tetragonal ScAlN2 (space group P4/mmm), under 9 GPa pressure; DFT-PBEsol; computed lowest direct bandgap 0.515 eV